Simulation summary

[HSE06, of the electrons alone, at long wavelengths] BaLa4Ti4O15 [P3c1]: birefringence Δn = 0.149, refr. index = 2.208